With DFT-HSE06, we obtain for a Cd substitutional on Ti in tetragonal SrTiO3 (charge -1, spin 1/2, about C1 symmetry, nucleus: Ti with 6 O at 1.87 to 2.05 Å, 2.02 Å from the atom with the most spin) (remark: this charge is never the stable one; some of the distortion may be the host's own) an isotropic part of the ⁴⁷Ti hyperfine tensor of 4.51 MHz, an axial component of the ⁴⁷Ti hyperfine tensor, (A∥ − a_iso)/2 of 0.18 MHz, a CQ(⁴⁷Ti) of -26.6 MHz, an asymmetry of the EFG tensor of 0.83, a local spin population from Voronoi analysis of -0.031 electrons and a s-orbital spin population in the atom's PAW sphere of -0.002 electrons.